DFT results

Formula & Space group & Method & Result \\
\hline
Y2(CO3)2(C2O4)·2H2O & Cmcm & r²SCAN+rVV10 & n-type DOS effective mass 8.9 m_e; conduction band effective density of states N$_{c}$ at 300 K 6.6e+20 cm⁻³; energy separation between the two lowest conduction bands 0.00 eV; hole effective mass m$_{p}$* 5.0 m_e; hole DOS effective mass 6.1 m_e; effective density of states in the valence band at 300 K 3.7e+20 cm⁻³ \\
Cs$_{2}$ZnP$_{2}$Se$_{6}$ & P$\bar{1}$ & r²SCAN+rVV10 & n-type DOS effective mass 0.92 m_e; conduction band effective density of states N$_{c}$ at 300 K 2.2e+19 cm⁻³; energy separation between the two lowest conduction bands 0.19 eV; hole effective mass m$_{p}$* 3.8 m_e; hole DOS effective mass 4.6 m_e; effective density of states in the valence band at 300 K 2.4e+20 cm⁻³ \\
Zn4Si2O7(OH)2 & Cm & r2SCAN meta-GGA & n-type DOS effective mass 0.45 m_e; conduction band effective density of states N$_{c}$ at 300 K 7.5e+18 cm⁻³; energy separation between the two lowest conduction bands 3.44 eV; hole effective mass m$_{p}$* 5.2 m_e; hole DOS effective mass 12 m_e; effective density of states in the valence band at 300 K 1e+21 cm⁻³ \\
VSb$_{2}$Se$_{4}$ & C2/m & r²SCAN+rVV10 & n-type DOS effective mass 0.62 m_e; conduction band effective density of states N$_{c}$ at 300 K 1.2e+19 cm⁻³; energy distance to the next-lowest conduction band with the same spin orientation 0.06 eV; ΔE from CBM to opposite-spin CBM 0.07 eV; hole effective mass m$_{p}$* 3.3 m_e; hole DOS effective mass 2.4 m_e \\
NaSn$_{3}$SbTe$_{5}$ & R3m & r²SCAN+rVV10 & n-type DOS effective mass 0.25 m_e; conduction band effective density of states N$_{c}$ at 300 K 3.1e+18 cm⁻³; energy separation between the two lowest conduction bands 0.27 eV; hole effective mass m$_{p}$* 0.38 m_e; hole DOS effective mass 0.43 m_e; effective density of states in the valence band at 300 K 7.1e+18 cm⁻³ \\
Cr$_{2}$(PO$_{4}$)Br & P2$_{1}$/c & r²SCAN+U & n-type DOS effective mass 13 m_e; conduction band effective density of states N$_{c}$ at 300 K 1.1e+21 cm⁻³; energy distance to the next-lowest conduction band with the same spin orientation 0.00 eV; hole DOS effective mass 16 m_e; effective density of states in the valence band at 300 K 1.6e+21 cm⁻³; splitting between the top valence band and the next same-spin band 0.00 eV \\
Eu$_{5}$(BO$_{3}$)$_{3}$F & Pnma & r2SCAN meta-GGA & n-type DOS effective mass 0.43 m_e; conduction band effective density of states N$_{c}$ at 300 K 7e+18 cm⁻³; energy distance to the next-lowest conduction band with the same spin orientation 0.40 eV; ΔE from CBM to opposite-spin CBM 0.31 eV; hole DOS effective mass 30 m_e; effective density of states in the valence band at 300 K 4.1e+21 cm⁻³ \\
CsRbGeCl4 & I4mm & r²SCAN+rVV10 & n-type DOS effective mass 1.0 m_e; conduction band effective density of states N$_{c}$ at 300 K 2.6e+19 cm⁻³; energy separation between the two lowest conduction bands 0.00 eV; hole effective mass m$_{p}$* 0.22 m_e; hole DOS effective mass 0.79 m_e; effective density of states in the valence band at 300 K 1.8e+19 cm⁻³ \\
LaMoO4Cl & P21/c & r2SCAN meta-GGA & n-type DOS effective mass 4.9 m_e; conduction band effective density of states N$_{c}$ at 300 K 2.8e+20 cm⁻³; energy separation between the two lowest conduction bands 0.00 eV; hole effective mass m$_{p}$* 1.9 m_e; hole DOS effective mass 2.4 m_e; effective density of states in the valence band at 300 K 9.2e+19 cm⁻³ \\
C$_{10}$H$_{8}$N$_{2}$O$_{4}$ & C2/c & r²SCAN+rVV10 & n-type DOS effective mass 14 m_e; conduction band effective density of states N$_{c}$ at 300 K 1.3e+21 cm⁻³; energy separation between the two lowest conduction bands 0.00 eV; hole effective mass m$_{p}$* 7.6 m_e; hole DOS effective mass 13 m_e; effective density of states in the valence band at 300 K 1.2e+21 cm⁻³ \\
SrV$_{2}$F$_{6}$ & P$\bar{3}$1m & r²SCAN+U & n-type DOS effective mass 0.56 m_e; conduction band effective density of states N$_{c}$ at 300 K 1.1e+19 cm⁻³; energy distance to the next-lowest conduction band with the same spin orientation 1.43 eV; splitting between the top valence band and the next same-spin band 0.00 eV \\
Cs3BiBr6 & P42/m & r²SCAN+rVV10 & n-type DOS effective mass 0.88 m_e; conduction band effective density of states N$_{c}$ at 300 K 2.1e+19 cm⁻³; energy separation between the two lowest conduction bands 0.09 eV; hole effective mass m$_{p}$* 5.6 m_e; hole DOS effective mass 9.2 m_e; effective density of states in the valence band at 300 K 7e+20 cm⁻³ \\
BaSnBr$_{6}$ & C2/m & r²SCAN+rVV10 & n-type DOS effective mass 0.29 m_e; conduction band effective density of states N$_{c}$ at 300 K 3.9e+18 cm⁻³; energy separation between the two lowest conduction bands 3.90 eV; hole effective mass m$_{p}$* 1.4 m_e; hole DOS effective mass 1.6 m_e; effective density of states in the valence band at 300 K 5.2e+19 cm⁻³ \\
TlInGa2F8 & P-3m1 & r2SCAN meta-GGA & n-type DOS effective mass 1.6 m_e; conduction band effective density of states N$_{c}$ at 300 K 5.3e+19 cm⁻³; energy separation between the two lowest conduction bands 1.13 eV; hole effective mass m$_{p}$* 5.1 m_e; hole DOS effective mass 7.4 m_e; effective density of states in the valence band at 300 K 5.1e+20 cm⁻³ \\
C$_{4}$H$_{7}$N$_{3}$O$_{3}$ & P2$_{1}$/c & r²SCAN+rVV10 & n-type DOS effective mass 8.4 m_e; conduction band effective density of states N$_{c}$ at 300 K 6.1e+20 cm⁻³; energy separation between the two lowest conduction bands 0.00 eV; hole DOS effective mass 34 m_e; effective density of states in the valence band at 300 K 4.9e+21 cm⁻³; energy separation between the two highest valence bands 0.00 eV \\
SrSe$_{4}$Br$_{6}$ & P$\bar{1}$ & r²SCAN+rVV10 & n-type DOS effective mass 2.6 m_e; conduction band effective density of states N$_{c}$ at 300 K 1.1e+20 cm⁻³; energy separation between the two lowest conduction bands 0.04 eV; hole effective mass m$_{p}$* 2.2 m_e; hole DOS effective mass 3.8 m_e; effective density of states in the valence band at 300 K 1.8e+20 cm⁻³ \\
TlAg2YBr6 & R3 & r²SCAN+rVV10 & n-type DOS effective mass 0.59 m_e; conduction band effective density of states N$_{c}$ at 300 K 1.1e+19 cm⁻³; energy separation between the two lowest conduction bands 0.68 eV; hole effective mass m$_{p}$* 1.2 m_e; hole DOS effective mass 4.0 m_e; effective density of states in the valence band at 300 K 2e+20 cm⁻³ \\
Cs$_{6}$TiS$_{4}$ & P6$_{3}$mc & r²SCAN+rVV10 & n-type DOS effective mass 5.5 m_e; conduction band effective density of states N$_{c}$ at 300 K 3.2e+20 cm⁻³; energy distance to the next-lowest conduction band with the same spin orientation 0.02 eV; hole effective mass m$_{p}$* 6.3 m_e; hole DOS effective mass 4.0 m_e; effective density of states in the valence band at 300 K 2e+20 cm⁻³ \\
KNaPb$_{2}$F$_{6}$ & P2$_{1}$/c & r2SCAN meta-GGA & n-type DOS effective mass 0.90 m_e; conduction band effective density of states N$_{c}$ at 300 K 2.1e+19 cm⁻³; energy separation between the two lowest conduction bands 0.90 eV; hole effective mass m$_{p}$* 1.6 m_e; hole DOS effective mass 2.4 m_e; effective density of states in the valence band at 300 K 9.3e+19 cm⁻³ \\
ThSr$_2$F$_8$ & I4/mmm & r2SCAN meta-GGA & n-type DOS effective mass 19 m_e; conduction band effective density of states N$_{c}$ at 300 K 2e+21 cm⁻³; energy separation between the two lowest conduction bands 0.00 eV; hole effective mass m$_{p}$* 6.4 m_e; hole DOS effective mass 5.3 m_e; effective density of states in the valence band at 300 K 3e+20 cm⁻³ \\
C10H16CuIN4S2 & C2/c & r²SCAN+rVV10 & n-type DOS effective mass 7.4 m_e; conduction band effective density of states N$_{c}$ at 300 K 5.1e+20 cm⁻³; energy separation between the two lowest conduction bands 0.00 eV; hole effective mass m$_{p}$* 2.6 m_e; hole DOS effective mass 2.6 m_e; effective density of states in the valence band at 300 K 1e+20 cm⁻³ \\
BiMn$_{2}$O$_{2}$(PO$_{4}$) & Pnma & r²SCAN+U & n-type DOS effective mass 2.0 m_e; conduction band effective density of states N$_{c}$ at 300 K 7.2e+19 cm⁻³; energy distance to the next-lowest conduction band with the same spin orientation 0.01 eV; hole effective mass m$_{p}$* 2.6 m_e; hole DOS effective mass 3.6 m_e; effective density of states in the valence band at 300 K 1.7e+20 cm⁻³ \\
H$_{3}$BO$_{3}$ & P3$_{2}$ & r²SCAN+rVV10 & n-type DOS effective mass 0.57 m_e; conduction band effective density of states N$_{c}$ at 300 K 1.1e+19 cm⁻³; energy separation between the two lowest conduction bands 1.68 eV; hole effective mass m$_{p}$* 12 m_e; hole DOS effective mass 20 m_e; effective density of states in the valence band at 300 K 2.2e+21 cm⁻³ \\
Ag2ScAlSe4 & Pmn21 & r²SCAN+rVV10 & n-type DOS effective mass 2.0 m_e; conduction band effective density of states N$_{c}$ at 300 K 7.2e+19 cm⁻³; energy separation between the two lowest conduction bands 0.00 eV; hole effective mass m$_{p}$* 1.6 m_e; hole DOS effective mass 3.1 m_e; effective density of states in the valence band at 300 K 1.3e+20 cm⁻³ \\